CH3C(O)2CHC(CH3)O* dissociation to acac* and O* on Ru(0001), acac: acetylacetonate / optB88-vdW//rev-vdW-DF2 (remark: the same calculation in rev-vdW-DF2 missed its lab check) / energy barrier for the surface reaction from the adsorbed initial state: 0.19 eV
reaction Mo((CH3)3CN)2(N(CH3)2)* → Mo((CH3)3CN)(N(CH3)2)* + (CH3)3CN* on Mo(110) / rev-vdW-DF2 (remark: this method missed its lab check; the saddle has no imaginary mode on a rigid slab) / energy barrier for the surface reaction from the adsorbed initial state: 0.40 eV
CH2CHCHO* → CH2CHCO* + H* on Rh(111) / rev-vdW-DF2 (remark: this method missed its lab check) / energy barrier for the surface reaction from the adsorbed initial state: 0.30 eV / apparent activation barrier, referenced to the gas-phase reactant: -1.83 eV